{"compound": "orthorhombic Ni5In2", "space_group": "Cccm, no. 66", "method": "r²SCAN+rVV10", "atomic volume [Å3/atom]": 13.1}
{"compound": "orthorhombic Ti3TaCo4Si4", "space_group": "Pmm2, no. 25", "system": "using the Ti3TaCo4Al4 cell parameters", "method": "DFT-PBEsol", "avg. NN distance rNN [Å]": 2.569, "average distance from the Si site to its 12 nearest neighbors [Å]": 2.695}
{"compound": "trigonal CdHgZn4Te6", "space_group": "P3m1, no. 156", "method": "evGW0@r²SCAN", "computed smallest valence-to-conduction band gap at the same k-point [eV]": 1.415}
{"compound": "CoPt", "space_group": "P-3m1", "system": "+1% biaxial strain in the (0001) plane", "measured": "unstrained CoPt (L1_0): magnetic anisotropy constant 4.9 MJ/m³ (298 K, uniaxial constant Ku)", "method": "DFT-PBEsol", "remark": "doubtful", "spin-orbit-induced magnetic anisotropy energy (positive for an easy axis) [meV/atom]": -0.020, "MAE density (easy axis if positive) [MJ/m³]": -0.239}